DFT results

Within DFT-r2SCAN, neutral antisite Be on the Si sublattice in Be4NiSi (space group F-43m) (24-atom cell) (remark: doubtful: the average over energy may be far from the value at the Fermi level itself, and can even change the other way) is found to have an average DOS within approximately ±0.4 eV of the Fermi level of 0.216 states/eV per atom.
An Ag-for-Mo substitution in Ta2W2Mo (space group R3m) (1 in 7) was studied in DFT-PBEsol, where its average DOS within approximately ±0.4 eV of the Fermi level equals 0.583 states/eV per atom.
Within DFT-r2SCAN, Pd2Pt4Ge3 (space group Amm2) is found to have an average DOS within approximately ±0.4 eV of the Fermi level of 0.213 states/eV per atom.
Ti2Ni2Cu2Al9 (space group P3m1) was studied in DFT-PBE, where its average DOS within approximately ±0.4 eV of the Fermi level equals 0.471 states/eV per atom.
Within r²SCAN+rVV10, a Fe-for-Al substitution in Li3Al2 (space group R-3m) (under +1% of biaxial strain in the (0001) plane ({111} on the underlying cubic axes), 1 in 14) is found to have an average DOS within approximately ±0.4 eV of the Fermi level of 0.251 states/eV per atom, a spin polarization near EF of -13.40 %, a cell spin magnetic moment of 3.038 μ_B and a maximum site-projected spin moment of 2.798 μ_B.
A Mn-for-Nb substitution (3-fold site) in Ta2Nb2C3 (space group R3m) (1 in 8) was studied in DFT (LDA), where its average DOS within approximately ±0.4 eV of the Fermi level equals 0.407 states/eV per atom, its spin polarization near EF equals 2.33 %, its cell spin magnetic moment equals 1.895 μ_B and its maximum site-projected spin moment equals 2.017 μ_B.
Within GFN1-xTB (tight binding), a P-for-S substitution (next to 1 Nb and 2 W) in a sheet of NbWS4 (4.17% P) is found to have an average DOS within approximately ±0.4 eV of the Fermi level of 0.620 states/eV per atom.
Within vdW-DF-cx, a neutral Nb vacancy in TaNb2Al9 (space group Immm) (36-atom cell) is found to have an average DOS within approximately ±0.4 eV of the Fermi level of 0.219 states/eV per atom.
HfZrCN (space group R3m) was studied in revPBE, where its average DOS within approximately ±0.4 eV of the Fermi level equals 0.238 states/eV per atom.
A neutral Al vacancy in MgAl2 (space group I4/mmm) (27-atom cell) was studied in DFT-PBEsol, where its average DOS within approximately ±0.4 eV of the Fermi level equals 0.423 states/eV per atom.
Within DFT-PBEsol, Co substituting for Ni (4-fold site) in LaNi2As2 (space group Cmme) (1 in 12) is found to have an average DOS within approximately ±0.4 eV of the Fermi level of 0.506 states/eV per atom, a spin polarization near EF of -6.50 %, a cell spin magnetic moment of 0.980 μ_B and a maximum site-projected spin moment of 0.799 μ_B.
MnFeO3 (space group R3c) was studied in DFT-r2SCAN (remark: not the ground state), where its average DOS within approximately ±0.4 eV of the Fermi level equals 0.548 states/eV per atom, its spin polarization near EF equals -32.40 % and its maximum site-projected spin moment equals 4.057 μ_B.